Q: What does r2SCAN meta-GGA give for Al1 As2 Ga2 N1 [P3m1, #156]?
A: The density of states within about 0.4 eV of the Fermi level is 0.079 states/eV per atom.

Q: What does rVV10 give for NbS2 [P63/mmc] (-3% uniaxial strain along [11-20])?
A: The density of states within about 0.4 eV of the Fermi level is 0.594 states/eV per atom, the energy relative to the unstrained cell is 8.514 meV/atom and the uniaxial stress, positive in tension is -4.845 GPa.

Task: estimate the DFT-LDA result for Al4 Ni1 Ti1 [P-1, #2].
Answer: density of states within about 0.4 eV of the Fermi level 0.529 states/eV per atom

Q: What does OFR2 give for Bi1 In2 Ni3 [P6/mmm, #191] (P6/mmm order with 67% unlike pairs) (remark: doubtful: a label or description may not fit the structure that was computed)?
A: The density of states within about 0.4 eV of the Fermi level is 0.681 states/eV per atom.

Task: estimate the DFT-LDA result for Au1 Fe8 [Immm, #71] (spins ferromagnetic).
Answer: density of states within about 0.4 eV of the Fermi level 0.959 states/eV per atom, spin polarisation near the Fermi level -10.34 % and largest spin moment on one atom 2.481 μB

Task: estimate the DFT (PBEsol) result for Ga2 Pd3 Sn1 Sr3 [Imm2, #44].
Answer: density of states within about 0.4 eV of the Fermi level 0.493 states/eV per atom and energy relative to the Amm2 order 2.065 meV/atom

Task: estimate the MS-B86bl result for Al1 Au2 Cu1 Te4 [C2, #5].
Answer: density of states within about 0.4 eV of the Fermi level 0.529 states/eV per atom

Task: estimate the WC result for Co1 Mo1 [Pmma, #51].
Answer: density of states within about 0.4 eV of the Fermi level 1.004 states/eV per atom

Q: What does DFT (PBEsol) give for Hf6 Pd1 Sn1 [P3, #143]?
A: The density of states within about 0.4 eV of the Fermi level is 0.884 states/eV per atom.

Task: estimate the DFT-LDA result for HfPdAgAl [F-43m].
Answer: density of states within about 0.4 eV of the Fermi level 0.426 states/eV per atom

Q: What does r2SCAN+SOC give for Al2 Au3 Ga1 Zn3 Zr3 [P-1, #2]?
A: The density of states within about 0.4 eV of the Fermi level is 0.465 states/eV per atom.

Q: What does r2SCAN meta-GGA give for PbAg2IrF8 [P2/m]?
A: The density of states within about 0.4 eV of the Fermi level is 0.408 states/eV per atom, the spin polarisation near the Fermi level is -46.95 % and the largest spin moment on one atom is 0.558 μB.

Task: estimate the DFT (PBEsol) result for O4 Ta1 Ti1 [P2<sub>1</sub>2<sub>1</sub>2, #18].
Answer: density of states within about 0.4 eV of the Fermi level 0.557 states/eV per atom, spin polarisation near the Fermi level 43.95 %, largest spin moment on one atom 0.594 μB and energy relative to the P21/c order 5.279 meV/atom

Task: estimate the HSE12s result for Y8C2BiPb3 [Amm2] (+0.8% biaxial strain in the (001) plane).
Answer: density of states within about 0.4 eV of the Fermi level 0.399 states/eV per atom

Q: What does DFT (PBEsol) give for Ge1 Mg2 Sn1 Sr1 [I4mm, #107] (remark: doubtful: the average over energy may be far from the value at the Fermi level itself, and can even change the other way)?
A: The density of states within about 0.4 eV of the Fermi level is 0.364 states/eV per atom.

Task: estimate the HSE06 hybrid DFT result for Co3CuSe4S4 [C2/m] (+1.5% shear strain between [010] and [100]).
Answer: density of states within about 0.4 eV of the Fermi level 0.225 states/eV per atom, energy relative to the unstrained cell 0.373 meV/atom and shear stress 0.478 GPa

Q: What does rMGGAC give for 4Hb-tantalum disulphide (-3% uniaxial strain along [1-100])?
A: The density of states within about 0.4 eV of the Fermi level is 0.488 states/eV per atom.

Task: estimate the HISS result for AgAuIn4 [Amm2].
Answer: density of states within about 0.4 eV of the Fermi level 0.288 states/eV per atom

Q: What does r2SCAN meta-GGA give for Hf1 Ni2 Ru6 Sc3 [R3m, #160]?
A: The density of states within about 0.4 eV of the Fermi level is 0.850 states/eV per atom.

Task: estimate the DFT (PBEsol) result for Hf4 Mg1 Ni6 Ti1 [Imm2, #44] (+1% biaxial strain in the (001) plane, other dimensions held).
Answer: density of states within about 0.4 eV of the Fermi level 0.792 states/eV per atom, energy relative to the unstrained cell 2.741 meV/atom and mean in-plane stress, positive in tension 3.153 GPa

Task: estimate the MS-B86bl result for Cd4 Ce1 La3 Pd8 [R-3m, #166].
Answer: density of states within about 0.4 eV of the Fermi level 1.242 states/eV per atom

Q: What does mBEEF give for Al1 Co8 [I4/mmm, #139] (spins alternating (001) planes)?
A: The density of states within about 0.4 eV of the Fermi level is 1.248 states/eV per atom and the largest spin moment on one atom is 1.283 μB.

Q: What does DFT-LDA give for Ge5 Si1 Sn6 [P3m1, #156]?
A: The density of states within about 0.4 eV of the Fermi level is 0.177 states/eV per atom.

Q: What does HSE06 hybrid DFT give for Ca2 Lu1 P3 Pd7 [I-4m2, #119]?
A: The density of states within about 0.4 eV of the Fermi level is 0.275 states/eV per atom.